Computed values

| crystal | case | functional | remark | O–H bond length [Å] | O–Si bond length [Å] | interatomic distance of the O-Hf bond (substrate to adsorbate) [Å] |
|---|---|---|---|---|---|---|
| SiO2(101) (α-cristobalite, single SiOH: 4.9 nm⁻²) | surface O atom (bonded to H and Si, and to Hf of the adsorbate; level with the adsorbate-free surface's top heavy atom) beside the adsorbed product of the step Hf-O-H* + Zr(NMe2)4 → Hf-O-Zr(NMe2)3* + HNMe2 (earlier: HfCl4 binds at O-H and loses Cl as HCl, then H2O replaces the grafted group's Cl with OH, releasing HCl (three times)), coverage 0.61 per nm² | r2SCAN+rVV10 | the product may have lower forms | 0.97 | 1.66 | 2.30 |